Computed values

At the r²SCAN level, Co$_5$PtCu in I4mm shows a density of states within about 0.2 eV of the Fermi level of 0.673 states/eV per atom, a spin polarisation near the Fermi level of -58.11 % and a largest spin moment on one atom of 2.058 μB.